Computed values

* Sn$_{2}$RbBr$_{5}$ [I4/mcm], (001) facet, outermost layer half a layer of Rb, subsurface 2 Br: r²SCAN+rVV10 theoretical surface band gap 2.54 eV
* Bi$_{4}$SeS$_{5}$ [C2/m], (11$\bar{2}$) facet, outermost layer Bi$_{2}$S$_{2}$, subsurface SeS: r²SCAN+rVV10 theoretical surface band gap 0.72 eV